Computed values

CaNiN (P42/mmc)
functional: r²SCAN+rVV10
E_f: -0.79 eV per atom

Ge3Si (P-4m2, tetragonal)
functional: optB88-vdW
E_f: 0.02 eV per atom

Ga4Ca2Sr (Immm, orthorhombic)
functional: r2SCAN meta-GGA
E_f: -0.55 eV per atom

ZnAg2GeS3Se (Cm, monoclinic)
functional: HSE06 hybrid DFT
E_f: -0.45 eV per atom

Co2Zn2Si (P-3m1)
functional: MACE-MPA-0 (machine-learned potential)
E_f: -0.22 eV per atom

Ga2In3P3Sb2 (R3m, rhombohedral)
functional: HSE06 hybrid DFT
E_f: -0.22 eV per atom

ZnIrHfMg (F-43m, cubic)
functional: MS2
E_f: -0.44 eV per atom

Sc2GeS (R-3m, rhombohedral)
functional: r²SCAN+SOC
E_f: -1.55 eV per atom

GaInNSb (Pmn2_1, orthorhombic)
functional: r2SCAN meta-GGA
E_f: -0.12 eV per atom

CuNi5 (P4/mmm, tetragonal)
functional: DFT (PBEsol)
E_f: 0.02 eV per atom

Mg3STe2 (P-3m1, trigonal)
functional: DFT (PBEsol)
E_f: -0.99 eV per atom

Tl2YLuTe3S (Pm, monoclinic)
functional: WC
E_f: -1.17 eV per atom

AlSc2K3Sb3H3 (R3, rhombohedral)
functional: DFT (PBEsol)
E_f: -0.39 eV per atom

Al3LiTi2 (Cmmm, orthorhombic)
functional: DFT (PBEsol)
E_f: -0.31 eV per atom

ZnCa3O4 (Cmmm, orthorhombic)
functional: DFT-LDA
E_f: -2.99 eV per atom

Ca2Mg3InZn6 (I4mm)
functional: DFT (PBEsol)
E_f: -0.11 eV per atom